Computed values

When a pair made of a Cu interstitial defect and a substitutional Sn impurity at the Si site in α-quartz SiO2 (q = +2, S = 1/2, approximately C1 symmetry) is calculated with DD-PBE0 on HSE06 geometries, the net spin on all the Cu atoms is 0.85 electrons, the net spin on all the O atoms is 0.14 electrons, the net spin on all the Si atoms is 0.00 electrons and the net spin on all the Sn atoms is 0.00 electrons.
When substitutional Cu in Ge (defect charge -1, spin quantum number S = 1, quasi-C3v symmetry, lattice fixed at experiment) is calculated with r²SCAN on HSE06 geometries (remark: the ground state is unsure; probably depends on the cell's size; sensitive to the k-mesh), the net spin on all the Cu atoms is 0.28 electrons and the net spin on all the Ge atoms is 1.72 electrons.
We ran DD-PBE0 on HSE06 geometries on a substitutional Cu impurity at the La site in A-La2O3 (charge state -1, total spin 1/2, point group approx. Cs) and found that its net spin on all the Cu atoms is 0.66 electrons, its net spin on all the La atoms is 0.01 electrons and its net spin on all the O atoms is 0.34 electrons.
We ran r²SCAN on HSE06 geometries on Mg on Hf's site next to interstitial Cu in monoclinic HfO2 (P21/c) (charge +2, spin 1/2, about C1 symmetry) and found that its net spin on all the Cu atoms is 0.00 electrons, its net spin on all the Hf atoms is -0.04 electrons, its net spin on all the Mg atoms is 0.00 electrons and its net spin on all the O atoms is 1.03 electrons.